full matrix elements in PBEsol, on HSE06's bands run on Ra2AuBi (Fm-3m), carriers: holes finished: μ_h from full matrix elements = 140 cm²/(V s)
full matrix elements in PBEsol, on HSE06's bands run on BeICl (P4_2/nmc, No. 137), carriers: holes finished: μ_h from full matrix elements = 13 cm²/(V s)
full matrix elements in PBEsol, on HSE06's bands run on Be2ZnS3 (Pmn2_1, No. 31), carriers: holes finished: μ_h from full matrix elements = 72 cm²/(V s)
full matrix elements in PBEsol, on HSE06's bands run on AgKO (I4/mmm, No. 139), carriers: holes finished: μ_h from full matrix elements = 2 cm²/(V s)
full matrix elements in PBEsol, on HSE06's bands run on rock salt CaO (Fm-3m, No. 225), carriers: holes finished: μ_h from full matrix elements = 17 cm²/(V s)
full matrix elements in PBEsol, on HSE06's bands run on NaBiSe2 (R-3m), carriers: holes finished: μ_h from full matrix elements = 10 cm²/(V s)
full matrix elements in PBEsol, on HSE06's bands run on AuCl (P42/ncm), carriers: holes finished: μ_h from full matrix elements = 33 cm²/(V s)
full matrix elements in PBEsol, on HSE06's bands run on LiH (Fm-3m, No. 225) finished: μ_h from full matrix elements = 200 cm²/(V s)